Calculated properties

## α-AlF3(01-12) at its sixfold site, reaction Al(NH2)3* → Al vacancy + Al(NH2)3(g) at a top Al atom (originally bonded to 6 F), 1.92 nm² cell
r2SCAN+rVV10 results
remark: not checked against measurements
desorption energy of the etch product: 6.90 eV

## CuCl(110) slab, reaction Cu(CNCH3)* + Cl* → Cu vacancy + CuCl(CNCH3)(g) at a top Cu atom (originally bonded to 3 Cl), surface unit cell of 1.60 nm²
RPBE//r2SCAN+rVV10 results
remark: not checked against measurements; the whole slab distorted, so it may not be the real surface
desorption energy of the etch product: 0.16 eV